Calculated properties

formula	case	method	remark	log10 of the net rate per site in s⁻¹, ignoring competing reactions (150 °C)	log10 of the net rate per site in s⁻¹, ignoring competing reactions (250 °C)	log10 of the net rate per site in s⁻¹, ignoring competing reactions (350 °C)
amorphous SiO2 with 4.1 OH/nm²	reaction O-H* + Mo(cht)(CO)3 → O-Mo(CO)3(cht·H)* (Mo(cht)(CO)3 = tricarbonyl(cycloheptatriene)molybdenum) at a full inhibitor layer of trimethoxy(propyl)silane (bound by Si(nPr)(OMe)3 + H* → SiC5H13O2* + CH4O; 2.8 per nm²), at a gas pressure of 10 Pa, in a 1.45 nm² simulation cell	transition-state theory on HSE06-D3(BJ)//r2SCAN+rVV10	not checked against measurements; from a constrained structure, not a true saddle; one patch of a glass that a learned potential made; the final products' energy is unknown; the slab has a lower form; with estimated vibrations	-31.0	-25.4	-21.5